Calculated properties

clean W(110), reaction Si(OH)(OtBu)3 → C12H27O4Si* + H* (by C-H scission; Si(OH)(OtBu)3 = tris(tert-butoxy)(hydroxy)silane), 1.13 nm² cell by r²SCAN+rVV10 (remark: crowded by its periodic images) => Bader charge on the reacting W atom in the transition state 0.24 e, Bader charge on the reacting C atom in the transition state -0.24 e, Bader charge on the reacting H atom in the transition state -0.14 e